Calculated properties

r²SCAN+rVV10 + harmonic transition-state theory on rescaled r²SCAN geometries and vibrations gives interstitial phosphorus (P(i)) diffusion in tantalum (space group Im-3m, #229) (remark: not checked against measurements; most of the impurity would be trapped at vacancies, so a measured diffusivity would be lower) a log10 diffusivity (m²/s, T = 100 °C) of -19.4, a log10 diffusivity (m²/s, T = 400 °C) of -13.4, a log10 diffusivity (m²/s, T = 800 °C) of -10.7, an activation energy for diffusion from the Arrhenius slope at 400 °C of 0.99 eV and a log10 of the diffusion pre-exponential factor D0 (m²/s) at 400 °C of -6.0.
DFT (r2SCAN) gives hafnium diffusion via vacancies in molybdenum disilicide (space group I4/mmm, #139) (substitutional on the Mo site, paired with V_Mo) (remark: not checked against measurements; may not be converged with the cell's size) a solute–vacancy binding enthalpy at 0 K (positive when the pair is bound) of 0.09 eV.